Simulation summary

Formula & Case & Functional & Remark & Result \\
\hline
F/AlN(0001) at θ = 0.75 F per surface Al & surface Al atom (bonded to 3 N; 2.0 Å below the adsorbate-free surface's top heavy atom) beside intact adsorbed HNMe2, coverage 1.00 per nm² & r2SCAN ΔSCF on r2SCAN+rVV10 geometries & its lab check passed, but had no case like this; the slab has an unscreened polarization field; the slab's own field lowers the top's lines by roughly 0.55 eV against the substrate's; its calibration, in a metal, may not carry over; a bond of the surface opens & binding energy Eb of the aluminum 2p3/2 level with respect to the vacuum level of the surface without adsorbates (calibrated to one measured line) 80.68 eV \\
Al(111) (clean surface) & surface Al atom (bonded to 7 Al, and to F of the adsorbate; 0.1 Å above the adsorbate-free surface's top heavy atom) beside reacted ClF3 (split into Cl (on Al) and 3 × F (on Al)), coverage 0.91 per nm² & r2SCAN ΔSCF on r2SCAN+rVV10 geometries & its lab check passed, but had no case like this; other products may be lower & Al 2p3/2 BE (vs. EF, one-point calibration to experiment) 73.38 eV; Al 2p3/2 relative binding energy (substrate line set to zero) 0.73 eV; initial-state component of the Al 2p3/2 binding energy shift with respect to the substrate line 0.76 eV; final-state contribution to the Al 2p3/2 core-level shift relative to the substrate peak -0.03 eV \\